First-principles data

According to LAK on r2SCAN geometries, an O atom (neighbours Zn at 2.02 Å (which has 4 O), In at 2.15 Å (6 O), In at 2.24 Å (6 O), In at 2.31 Å (5 O); 3.21 Å from the defect) at an O vacancy (charge +1; the missing O was bonded to 2 In and 1 Zn; nearest metals In at 2.1 Å, In at 2.1 Å, Zn at 2.7 Å, Zn at 3.6 Å and Zn at 3.7 Å) in InGaZnO4 in a low-density amorphous state at 5.53 g/cm³ (remark: not checked against measurements; a learned potential made the glass; it may ionize in a larger cell; this form is never the stable one in HSE06) has an isotropic ¹⁷O hyperfine coupling of -42.3 MHz, a principal ¹⁷O hyperfine value (smallest in size) of -36.0 MHz, a principal ¹⁷O hyperfine value (middle in size) of -36.0 MHz and a principal ¹⁷O hyperfine value (largest in size) of -55.0 MHz.